Simulation summary

In2Sc3Al3N8 (space group Cm, no. 8) / SevenNet-0 (machine-learned potential) / min. optical phonon freq. at Γ (imag. as negative): 83.84 1/cm
rubidium germanium iodide (space group Pm-3m, no. 221) / HSE06@PBE / theoretical band-gap energy: 0.75 eV
ordered Si0.5Ge2.5N4 (space group Pm, no. 6) / r²SCAN (remark: doubtful: it includes the strain energy of another functional's geometry) / E_f: -0.35 eV per atom
Hg6S3SeTe2 (space group P3m1, no. 156) / Stillinger-Weber (force field) / Voigt–Reuss–Hill shear modulus: 17.03 GPa / aggregate Young's modulus Y (VRH): 46.13 GPa / c11: 72.66 GPa / c12: 41.82 GPa / c13: 40.41 GPa / c33: 86.23 GPa